Calculated properties

Formula, Theory, Remark, Result
W(110)/Ta2Si(112) (CuAl2 structure) stack, r2SCAN+rVV10, -, work of interfacial separation per unit area 4.80 J m-2; adhesion energy Wad (capped at twice the metal's surface energy) 4.80 J m-2; contact angle 77 °; vertical distance across the interface 2.11 Å
tetragonal InGaP2(100) [zincblende (110)]/tetragonal Ga2AsP(100) [zincblende (110)] junction, r2SCAN+rVV10, -, interface separation work (W_sep) 2.00 J m-2; shortest cross-interface distance d_min 2.34 Å; interfacial dipole 0.13 eV
In(101)/NiSi(210) (MnP structure) stack, r2SCAN+rVV10, -, work of interfacial separation per unit area 1.86 J m-2; adhesion energy Wad (capped at twice the metal's surface energy) 1.03 J m-2; contact angle 0 °; vertical distance across the interface 1.71 Å
Fdd2 Sr3P4(110) on F-43m AlAs(110), r2SCAN+rVV10, -, interface separation energy 0.79 J m-2; shortest film–substrate distance 2.36 Å; interfacial dipole -1.19 eV
K(110)/MoC(10−11) (tungsten carbide structure) stack, r2SCAN+rVV10, -, work of interfacial separation per unit area 0.92 J m-2; adhesion energy Wad (capped at twice the metal's surface energy) 0.26 J m-2; contact angle 0 °; vertical distance across the interface 2.79 Å
P63/mmc Nb4AlC3(0001) on R-3m CdCN2(01-12), r2SCAN+rVV10, this method failed a lab check: work of separation, interface separation energy 2.59 J m-2
Mo(110) on Mo2N(001) (anti-anatase structure), r2SCAN+rVV10, -, work of interfacial separation per unit area 4.32 J m-2; adhesion energy Wad (capped at twice the metal's surface energy) 4.32 J m-2; contact angle 74 °; vertical distance across the interface 2.17 Å
cubic RuAl(110)/cubic Gd3Ga5O12(110) junction, r2SCAN+rVV10, this method failed a lab check: work of separation, interface separation energy 2.06 J m-2